Simulation summary

Calculations on SnMgF<sub>6</sub> (Fm-3m, no. 225) with mBEEF (remark: doubtful) yield a m<sub>h</sub>* (harmonic average over directions) of 2.935 m_e.

With PBEsol, we obtain for ZnSr<sub>4</sub>O<sub>5</sub> (I4/mmm, no. 139) a softest optical mode frequency at q = 0 (negative if unstable) of -233.9 cm^-1, a mean clamped-ion dielectric constant of 4.273, a zero-frequency electronic refractive index (directional average) of 2.067 and an extraordinary minus ordinary refractive index of 0.009.

Calculations on ordered Mg<sub>0.4</sub>Cd<sub>0.2</sub>Zn<sub>0.4</sub>S (R3m, no. 160) with HSE06 yield a calculated VBM–CBM gap of 3.05 eV.

With PET-OMat-S (machine-learned potential), we obtain for Mo<sub>2</sub>TiCN<sub>2</sub> (P3m1, no. 156) (remark: without LO-TO splitting) a highest phonon wavenumber at q = 0 (without LO–TO splitting) of 700 cm^-1.